DFT results

Calculations on MgGa₂ (space group I4/mmm) with GGA-PBEsol yield a calculated E_gap of 0.0 eV.
Calculations on neutral Ni_Sc in ScNi₃B₂ (space group Imma) (36-atom simulation cell) with GGA-PBEsol yield an electronic DOS in a window of about ±0.4 eV centered on the Fermi energy of 0.491 states/eV per atom.